DFT results

According to HSE06+D3(BJ), neutral O<sub>i</sub> in monoclinic CdO<sub>6</sub>Sn<sub>3</sub>Zn<sub>2</sub> in Cm (24 atoms per supercell) has a calculated widest DOS gap near the Fermi level E<sub>F</sub> of 2.685 eV and a calculated HOMO-LUMO energy gap ΔE<sub>HL</sub> of 2.685 eV.

Measurements on undoped InP (cubic (-43m), F-43m) find a band gap of 1.35 eV. According to GGA-PBEsol, Sb<sub>In</sub> in InP (on 1 of 16 sublattice sites) (remark: doubtful) has a calculated widest DOS gap near the Fermi level E<sub>F</sub> of 0.272 eV.

At the HSE level, monoclinic BGa<sub>2</sub>P<sub>3</sub> in Cm shows a calculated widest DOS gap near the Fermi level E<sub>F</sub> of 1.532 eV and a calculated HOMO-LUMO energy gap ΔE<sub>HL</sub> of 1.532 eV.

As measured, undoped BaO (NaCl structure, Fm-3m) has a band gap of 3.98 eV (2 K, direct, at X). At the HSE level, Lu<sub>Ba</sub> in NiAs-type BaO in P6<sub>3</sub>/mmc (on 1 of 18 sublattice sites) (remark: doubtful: the k-mesh, or the interpolation on it, may be too coarse) shows a calculated widest DOS gap near the Fermi level E<sub>F</sub> of 3.485 eV.